First-principles data

| compound | space group | case | theory | remark | result |
|---|---|---|---|---|---|
| Ni4Se | P-42_1c | - | GGA-PBEsol | - | E_form 0.02 eV/atom |
| scandium(III) oxide | Pbca | - | r²SCAN | - | CBM effective mass 2.55 m_0 |
| MnP-type molybdenum monoarsenide | Pnma | -2% biaxial strain in the (001) plane | HSE | - | mean density of states in a window of roughly ±0.2 eV centred on EF 0.332 states/eV per atom; energy difference ΔE with respect to the unstrained lattice 12.01 meV atom⁻¹; average in-plane stress (tensile positive) -6.314 GPa |
| Sr4Hf3O10 | I4/mmm | at 10 GPa | HSE | - | calculated smallest direct gap 5.556 eV |
| RbHg2InTe4 | I222 | - | vdW-DF-cx | - | calculated E_gap 1.44 eV |
| C4H12Cl2CoN20 | P4nc | - | GGA-PBEsol | - | largest local spin magnetic moment μ_spin 0.832 μB |
| C5H8F4N2O | C2/c | +1.5% biaxial strain in the (001) plane | r2SCAN+rVV10 | - | CBM effective mass 2.64 m_0 |
| ordered ZrTaSi0.25Ge0.75 | Pm | - | r2SCAN+SOC | - | cell volume per atom 18.3 Å^3/atom |
| VZnCd2 | P4/mmm | - | r²SCAN | - | mean density of states in a window of roughly ±0.4 eV centred on EF 0.683 states/eV per atom |
| AgBSi4N4 | P-43m | - | r²SCAN | doubtful: the cell is unstable against strain in DFT | single-crystal elastic constant C11 32.62 GPa; single-crystal elastic constant C12 34.12 GPa; single-crystal elastic constant C44 -17.12 GPa |
| Ag5NiSn2 | R3m | - | AM05 | doubtful: it includes the strain energy of another functional's geometry | E_form 0.00 eV/atom |
| Hf2NbMo3 | R-3m | - | GGA-PBEsol | - | mean density of states in a window of roughly ±0.2 eV centred on EF 0.598 states/eV per atom |
| FePtNi2 | P4/mmm | - | GGA-PBEsol | without LO-TO splitting | highest phonon wavenumber at q = 0 (without LO–TO splitting) 247 cm-1 |
| Au2ZnGa3 | Pn-3m | - | GGA-PBEsol | - | lowest optical phonon frequency at Γ (imaginary shown as negative) 47.45 cm-1 |
| CsDyO2 | R-3m | on the lattice of RbDyO2 | OFR2 | doubtful: the average over energy may be far from the value at the Fermi level itself, and can even change the other way | mean density of states in a window of roughly ±0.2 eV centred on EF 1.069 states/eV per atom |
| Ba2PdHg3Ga4 | P-4m2 | - | MS1 | doubtful: it includes the strain energy of another functional's geometry | E_form -0.54 eV/atom |
| C2H8MgN2O4Te2 | P21/c | at 8 GPa | HSE06+BSE | - | binding energy Eb of the lowest-energy direct exciton 0.764 eV; excitation energy of the lowest-lying bright excitonic state 2.525 eV |
| RuCoNi2Si8 | R-3m | - | GFN1-xTB (tight binding) | - | cell volume per atom 14.9 Å^3/atom |
| Ca3MgO12 | C2 | - | LDA | - | harmonic mean of the directional hole effective masses 2.272 m_0 |
| SrPdBr6 | R-3 | - | PET-OMat-S (machine-learned potential) | - | lowest optical phonon frequency at Γ (imaginary shown as negative) 44.50 cm-1 |
| Sr2Nb2O7 | Cmc21 | -2% uniaxial strain along [100] | r²SCAN | - | harmonic mean of the directional hole effective masses 2.070 m_0; energy difference ΔE with respect to the unstrained lattice 3.876 meV atom⁻¹; uniaxial normal stress (compression negative) -4.183 GPa |
| C10H6S2 | P-1 | at 0.5 GPa | rVV10 | - | CBM effective mass 1.40 m_0 |
| Ta2Mo9 | C2/m | - | r²SCAN | - | mean density of states in a window of roughly ±0.4 eV centred on EF 0.480 states/eV per atom |
| PbZn4Te5 | R-3m | at 3 GPa | GGA-PBEsol | doubtful | mean density of states in a window of roughly ±0.2 eV centred on EF 0.285 states/eV per atom |